Calculations on Cu3VSi8P12 [P1] with r2SCAN meta-GGA yield a volume of 18.1 Å³ per atom. Calculations on LaNb3O9 [P21/m] with HSE06 hybrid DFT yield a volume of 14.8 Å³ per atom. Calculations on PrThCo4 [F-43m] (no spin) with r2SCAN meta-GGA yield a volume of 15.5 Å³ per atom. Calculations on SnCd3Rb2P4 [Cm] with HSE06+D3 yield a volume of 25.7 Å³ per atom.